Simulation summary

β-Si3N4 (P63/m), C on N's site next to a vacancy of N, charge -1, spin 1/2, on the N site with 3 Si at a mean 1.73 Å and the N site with 3 Si at a mean 1.74 Å, about Cs symmetry, nucleus: N with 3 Si at 1.72 to 1.78 Å, 4.55 Å from the atom with the most spin by HSE -> ¹⁴N HFC principal value Aii (lowest in magnitude) 15.3 MHz, intermediate-magnitude principal value of the ¹⁴N hyperfine tensor 15.4 MHz, largest-magnitude principal value of the ¹⁴N hyperfine tensor 22.9 MHz, core spin-polarisation contribution to the ¹⁴N Fermi contact term -2.17 MHz